Calculations on CH3NCC(CH2)O(ads) → CH3NC(ads) + CH2CO(ads) on δ-Ni2Si(100) with Ni termination, axes b < a < c with optB88-vdW//rev-vdW-DF2 (remark: the same calculation in rev-vdW-DF2 missed its lab check) yield an activation barrier relative to the adsorbed reactant of 0.92 eV.